Simulation summary

With DFT-r2SCAN, we obtain for BaSrNi4Sn2 [P-6m2] an elastic constant C<sub>11</sub> of 157 GPa, an elastic constant C<sub>12</sub> of 73.6 GPa, an elastic constant C<sub>13</sub> of 21.7 GPa, an elastic constant C<sub>33</sub> of 94.9 GPa and an elastic constant C<sub>44</sub> of 14.0 GPa.
With DFT-r2SCAN, we obtain for InGeF7 [P21] an elastic constant C<sub>11</sub> of 88.5 GPa, an elastic constant C<sub>12</sub> of 38.5 GPa, an elastic constant C<sub>13</sub> of 28.0 GPa, an elastic constant C<sub>22</sub> of 102 GPa, an elastic constant C<sub>23</sub> of 27.5 GPa and an elastic constant C<sub>33</sub> of 119 GPa.